* Ge-doped α-Ga₂O₃ (R-3c) with 3.12% of the Ga sites substituted (1.3×10²¹ cm⁻³), periodic neutral impurities, r2SCAN lattice of the undoped host, spin-orbit coupling neglected: HSE06 on r²SCAN geometries (remark: not checked against measurements) Fermi energy E_F above the conduction-band minimum (CBM) 1.321 eV